crystal & space group & system & method & remark & result \\
\hline
GaN & - & H–O complex (H$_\text{i}$–O$_\text{N}$), charge 0, atom: Ga with 1 O at 1.92 Å and 3 N at 1.92 to 1.94 Å, 1.9 Å from the defect & r²SCAN & - & ground-state q$_{Bader}$(Ga) 1.66 e; Δq$_{Bader}$(Ga) relative to the pristine bulk 0.05 e \\
InGaZnO$_{4}$ (amorphous, 6.9 surface OH per nm²) & - & surface Ga atom (bonded to 4 O; 1.7 Å below the adsorbate-free surface's top heavy atom; one of 2 alike) beside the adsorbed product of the step O-H* + O-Mg(C5H5)* → (O)2Mg* + CpH (earlier: MgCp2 binds at O-H and loses Cp as CpH), coverage 0.86 per nm² & r2SCAN on r2SCAN+rVV10 geometries & one small patch, and a learned potential made the glass; the surface is metastable, as it has a lower form; the product may have lower forms & ground-state partial charge on Ga from Bader analysis 1.86 e; Bader charge of Ga with the core hole (hole charge included) 2.23 e; spread of initial-state Ga 2p3/2 binding-energy shifts over like sites (maximum minus minimum) 0.08 eV \\
beta-Ga2O3 & C2/m & C on O's site next to a vacancy of O, charge 0, on the Ga site with 4 O at 1.84 to 1.87 Å, the O site with 3 Ga at 1.84 to 1.94 Å and the O site with 4 Ga at 1.87 to 2.07 Å & r²SCAN & - & q$_{Bader}$(Ga) for one atom 2.3 Å from the defect center 1.91 e; avg. Bader charge (2 O sites, 2.3 Å from defect center) -1.29 e; avg. Bader charge (2 Ga sites, 2.5 Å from defect center) 1.71 e; q$_{Bader}$(O) for one atom 2.8 Å from the defect center -1.30 e; q$_{Bader}$(O) for one atom 2.9 Å from the defect center -1.31 e; avg. Bader charge (2 O sites, 3.6 Å from defect center) -1.32 e \\
GaAs & - & Sn dopant on an As site (Sn$_\text{As}$), charge -1 & r²SCAN & - & avg. Bader charge (4 Ga sites, 2.5 Å from defect center) 0.47 e; avg. Bader charge (3 As sites, 4.0 Å from defect center) -0.67 e; avg. Bader charge (9 As sites, 4.1 Å from defect center) -0.67 e \\